{"compound": "AsLi4Sb3Sr4", "space_group": "Pm, No. 6", "system": "light: sun, lifetime: 1, gap: HSE06, bands: semilocal", "method": "a photovoltaic cell's simulation (drift-diffusion, with HSE06's gap and AMSET on r²SCAN's bands)", "PCE under solar illumination [%]": 9.1, "open-circuit voltage under solar illumination [V]": 0.55, "short-circuit current per unit incident power under solar illumination [mA/W]": 230, "FF (solar illumination) [%]": 72}
{"compound": "Ba8Zr3TiSe2S14", "space_group": "Cmmm", "system": "light: sun, lifetime: 1, gap: HSE06, bands: semilocal", "method": "a photovoltaic cell's simulation (drift-diffusion, with HSE06's gap and AMSET on r²SCAN's bands)", "PCE under solar illumination [%]": 5.3, "open-circuit voltage under solar illumination [V]": 0.30, "short-circuit current per unit incident power under solar illumination [mA/W]": 300, "FF (solar illumination) [%]": 60}